Calculated properties

According to ωB97M-V/SMD//B3LYP-D4, the third activated complex of the reaction in which HF splits the yttrium–oxygen bond of YCl₂(H₂O)-OY(OH)₂(H₂O) (a cluster mimicking Y₂O₃) in aqueous solution (3 further explicit waters, etchant at 1 mol/L, a path on which the metal first binds the new group; at this point: Y-O breaks) has a Wiberg bond order between the central Y and the leaving O of 0.06, an IAO partial charge of the central Y of 1.29 e and a leaving-oxygen IAO charge of -0.69 e.